Q: What does r²SCAN give for Ca3UP4 (space group P2/c)?
A: The hole effective mass mh* at 2° from the (100) normal is 2.3 m₀, the hole eff. mass (2° from c) is 4.6 m₀ and the b-axis hole effective mass is 6.7 m₀.

Q: What does HSE give for Co2TaS3 (space group P2_1/m)?
A: The calculated E_gap is 0.3 eV.